First-principles data

Task: estimate the r2SCAN+rVV10 result for a-Si64C29O7 (mass density 2.610 g cm⁻³) (remark: a learned potential made the glass; this method failed its lab check; its conductivities tend to be low).
Answer: κ_AF at 100 K 0.428 W m-1 K-1, κ_AF at 150 K 0.624 W m-1 K-1, κ_AF at 200 K 0.750 W m-1 K-1, κ_AF at 250 K 0.832 W m-1 K-1, κ_AF at 400 K 0.949 W m-1 K-1 and κ_AF at 500 K 0.983 W m-1 K-1

Q: What does r2SCAN+rVV10 give for amorphous 57.5Al2O3-42.5GeO2 (mol%) (remark: a learned potential made the glass)?
A: The Born effective charge averaged over Al atoms is 2.83 e, the Born effective charge averaged over Ge atoms is 3.39 e and the Born effective charge averaged over O atoms is -1.83 e.

Task: estimate the r2SCAN+rVV10 result for amorphous In88Si6Sn6 oxide (remark: a learned potential made the glass).
Answer: volumetric mass density 6.59 g/cm3

Q: What does r2SCAN+rVV10 give for a-Si70N30 (mass density 2.607 g cm⁻³) (remark: a learned potential made the glass)?
A: The P is -0.4 GPa.